First-principles data

* CdSn3Se4 (space group P4/mmm, No. 123), (110) face, d_slab = 14.7 Å: DFT (PBEsol) electronic DOS in a window of about ±0.2 eV centered on the Fermi energy 0.073 states/eV per atom
* La2Pd2Au3 (space group C2/m, No. 12), (001) face, d_slab = 13.4 Å: DFT (r2SCAN) electronic DOS in a window of about ±0.2 eV centered on the Fermi energy 0.493 states/eV per atom
* Ba4SrAu5 (space group P4/mmm): r2SCAN+rVV10 electronic DOS in a window of about ±0.2 eV centered on the Fermi energy 0.740 states/eV per atom
* MgGa5 (space group C2/m, No. 12), (110) face, d_slab = 14.7 Å: DFT (r2SCAN) electronic DOS in a window of about ±0.2 eV centered on the Fermi energy 0.344 states/eV per atom
* LiRuO3 (space group R-3c), (11-20) surface, 10.1 Å film: DFT (PBEsol) electronic DOS in a window of about ±0.2 eV centered on the Fermi energy 0.386 states/eV per atom
* AgCuZn2 (space group R-3m, No. 166), (11-20) face, d_slab = 4.1 Å: SOGGA (remark: doubtful) electronic DOS in a window of about ±0.2 eV centered on the Fermi energy 0.393 states/eV per atom
* IrCo4Al5 (space group Cmmm): DFT (LDA) electronic DOS in a window of about ±0.2 eV centered on the Fermi energy 0.462 states/eV per atom
* SrPtIn, (001) film, about 14 Å thick (on the ordered crystal's own axes): DFT (PBEsol) electronic DOS in a window of about ±0.2 eV centered on the Fermi energy 0.497 states/eV per atom
* TaTi2SiC4 (space group P3m1, No. 156): DFT (PBEsol) electronic DOS in a window of about ±0.2 eV centered on the Fermi energy 0.288 states/eV per atom, polycrystalline shear modulus in the Voigt-Reuss-Hill approximation 60.65 GPa, E_VRH 164.5 GPa, elastic stiffness constant C11 299.1 GPa, elastic stiffness constant C12 131.9 GPa, elastic stiffness constant C13 140.3 GPa
* MnRhTe (space group F-43m, No. 216), (110) face, d_slab = 10.7 Å: DFT (PBEsol) electronic DOS in a window of about ±0.2 eV centered on the Fermi energy 0.448 states/eV per atom, spin polarisation of the electronic states near the Fermi level 91.25 %, maximum local spin moment 3.908 Bohr magnetons
* ScSbSe (space group P4/nmm, No. 129): DFT (r2SCAN) electronic DOS in a window of about ±0.2 eV centered on the Fermi energy 0.423 states/eV per atom
* MgLaZnIn2 (space group I-4m2, No. 119): DFT (r2SCAN) electronic DOS in a window of about ±0.2 eV centered on the Fermi energy 0.273 states/eV per atom